Simulation summary

r²SCAN gives TaNb3C2 (space group Pmn21) an electronic DOS in a window of about ±0.4 eV centered on the Fermi energy of 0.318 states/eV per atom.
r²SCAN+rVV10 gives the P(S) defect (site 4 of 4) in S₈Ta₂VW (space group P-6m2, no. 187) (1 in 24) an electronic DOS in a window of about ±0.4 eV centered on the Fermi energy of 0.372 states/eV per atom and a largest atomic spin magnetic moment of 1.016 Bohr magnetons.
r²SCAN predicts that the neutral V(Ti) defect (site 2 of 2) in PtSe₆Ti₃ (space group R-3, no. 148) (30-atom cell) has an electronic DOS in a window of about ±0.4 eV centered on the Fermi energy of 0.505 states/eV per atom.
HSE06 gives the neutral V(Ir) defect in IrPdSnZn (space group I-4m2, no. 119) (32-atom cell) an electronic DOS in a window of about ±0.4 eV centered on the Fermi energy of 0.284 states/eV per atom.
r²SCAN gives the I(Te) defect (4-fold site) in Sc₃Te₄ (space group P-1, no. 2) (1 in 20) an electronic DOS in a window of about ±0.4 eV centered on the Fermi energy of 0.477 states/eV per atom.
HSE06 predicts that Nb₃Pd (space group Pm-3n, no. 223) has an electronic DOS in a window of about ±0.4 eV centered on the Fermi energy of 0.837 states/eV per atom.
PBEsol gives Ba₂CoO₆U (space group Fm-3m, no. 225) (remark: doubtful) an electronic DOS in a window of about ±0.4 eV centered on the Fermi energy of 0.498 states/eV per atom and a spin polarization P close to the Fermi level of -63.15 %.
LDA predicts that CrGaPt₆ (space group P4/mmm, no. 123) has an electronic DOS in a window of about ±0.4 eV centered on the Fermi energy of 0.954 states/eV per atom, a spin polarization P close to the Fermi level of 44.57 % and a largest atomic spin magnetic moment of 2.522 Bohr magnetons.
LDA gives Ba4Sb3 (space group I-43d) an electronic DOS in a window of about ±0.4 eV centered on the Fermi energy of 0.972 states/eV per atom.
PBEsol predicts that P substituting for N in TiTaN (space group P3m1) (1 in 9) has an electronic DOS in a window of about ±0.4 eV centered on the Fermi energy of 0.392 states/eV per atom.
r²SCAN gives the neutral Nᵢ defect in Ag₃CaGa₂ (space group P6/mmm, no. 191) (36-atom cell) an electronic DOS in a window of about ±0.4 eV centered on the Fermi energy of 0.347 states/eV per atom.
PBEsol gives BaGe₂In₄ (space group P4₂/mnm, no. 136) an electronic DOS in a window of about ±0.4 eV centered on the Fermi energy of 0.469 states/eV per atom.
HISS gives LaPd₆Te₂ (space group Cm, no. 8) an electronic DOS in a window of about ±0.4 eV centered on the Fermi energy of 0.365 states/eV per atom.
revTPSS predicts that the neutral V(Y) defect in Mg₅Y (space group R32, no. 155) (24-atom cell) has an electronic DOS in a window of about ±0.4 eV centered on the Fermi energy of 0.623 states/eV per atom.
r²SCAN predicts that Au₂C₃Co₃PdY₆ (space group C2/m, no. 12) has an electronic DOS in a window of about ±0.4 eV centered on the Fermi energy of 0.446 states/eV per atom and an enthalpy of mixing ΔH_mix from the P4/mmm end members Y₂CoPdC and Y₂CoAuC of -0.115 meV atom⁻¹.
LDA predicts that HfNb2TiO8 (space group Pm) has an electronic DOS in a window of about ±0.4 eV centered on the Fermi energy of 0.240 states/eV per atom.
r²SCAN+SOC predicts that AuPdPtZn (space group I4/mmm, no. 139) has an electronic DOS in a window of about ±0.4 eV centered on the Fermi energy of 0.354 states/eV per atom.
PBEsol predicts that the neutral V(Ge) defect (site 7 of 7) in ordered Ge₃.₅Si₂.₅C (space group R3m, no. 160) (42-atom cell) has an electronic DOS in a window of about ±0.4 eV centered on the Fermi energy of 0.188 states/eV per atom.
rVV10 gives In substituting for Al in L12 TiAl3 (space group Pm-3m) (1 in 24) an electronic DOS in a window of about ±0.4 eV centered on the Fermi energy of 0.564 states/eV per atom.
vdW-DF-cx gives a neutral S vacancy in Pt3TeSSe4 (space group P3m1) (36-atom cell) an electronic DOS in a window of about ±0.4 eV centered on the Fermi energy of 0.291 states/eV per atom.
TM gives C₅Zr₆ (space group C2/m, no. 12) an electronic DOS in a window of about ±0.4 eV centered on the Fermi energy of 0.280 states/eV per atom.
HSE06 predicts that the Mg(Mo) defect (10-fold site) in Al₄Mo (space group Cm, no. 8) (1 in 6) has an electronic DOS in a window of about ±0.4 eV centered on the Fermi energy of 0.204 states/eV per atom.
rev-vdW-DF2 gives Sn substituting for Sb in Sc3Sb2Te (space group C2/m) (1 in 10) an electronic DOS in a window of about ±0.4 eV centered on the Fermi energy of 0.397 states/eV per atom.
BEEF-vdW gives Ag₂BRh₄Sc₂ (space group I4/mmm, no. 139) an electronic DOS in a window of about ±0.4 eV centered on the Fermi energy of 0.398 states/eV per atom.
optB86b-vdW predicts that the Bi(Nb) defect in NbPd₂ (space group Immm, no. 71) (1 in 9) has an electronic DOS in a window of about ±0.4 eV centered on the Fermi energy of 0.694 states/eV per atom.
r²SCAN+rVV10 predicts that S substituting for B in ThRh2B2C (space group I4/mmm) (1 in 10) has an electronic DOS in a window of about ±0.4 eV centered on the Fermi energy of 0.282 states/eV per atom.
r²SCAN gives a neutral native vanadium interstitial in PtSe₆V₂ (space group C2/m, no. 12) (27-atom cell) an electronic DOS in a window of about ±0.4 eV centered on the Fermi energy of 0.359 states/eV per atom, a spin polarization P close to the Fermi level of 71.39 %, a cell spin magnetic moment of 11.09 Bohr magnetons and a largest atomic spin magnetic moment of 1.925 Bohr magnetons.
r²SCAN predicts that TaIrSi (space group Pnma) has an electronic DOS in a window of about ±0.4 eV centered on the Fermi energy of 0.266 states/eV per atom.
mBEEF predicts that the Sn(Pd) defect in δ-Al₃Pd₂ (1 in 18) has an electronic DOS in a window of about ±0.4 eV centered on the Fermi energy of 0.213 states/eV per atom.
r²SCAN+SOC gives AuRh₂Sc₅ (space group Fmmm, no. 69) an electronic DOS in a window of about ±0.4 eV centered on the Fermi energy of 0.837 states/eV per atom.
r²SCAN+D3(BJ)-ATM gives C₅Mo₂Si₂Ti (space group P3m1, no. 156) an electronic DOS in a window of about ±0.4 eV centered on the Fermi energy of 0.476 states/eV per atom.
mBEEF gives the Zn(Cu) defect (next to 2 Cu and 10 Pt) in CuPt₂ (space group C2/m, no. 12) (25% Zn) an electronic DOS in a window of about ±0.4 eV centered on the Fermi energy of 0.760 states/eV per atom.